Computed values

| crystal | space group | system | theory | remark | electron work function [eV] |
|---|---|---|---|---|---|
| In₆TeS₂Se₃ | - | Cl atom occupying a Se lattice site (site 1 of 3) in a sheet, 11.1% Cl substitution | DFT (PBEsol) | doubtful | 3.93 |
| RhPtPd2Ga2 | Pmc21 | (110) surface, 7.2 Å film | DFT (PBEsol) | - | 4.79 |
| BaAu5 | P6/mmm | (10-10) surface, 8.0 Å film | DFT (PBEsol) | - | 4.45 |
| Ti5Nb | Amm2 | (010) surface, 9.8 Å film | HSE06 hybrid DFT | - | 3.34 |
| AlCu₂Ca | - | (11-20) film, thickness ~10 Å, Ga replacing the outermost Al atoms | HSEsol | - | 3.76 |
| TaMn4Al3 | P4/mmm | (110) surface, 6.3 Å film | HSE06 hybrid DFT | - | 4.33 |
| NbS2 | R3m | sheet, 1 layer | vdW-DF2 | - | 5.68 |
| Ti2Co2Cu | P4/mbm | (100) surface, 13.3 Å film | DFT-LDA | - | 3.65 |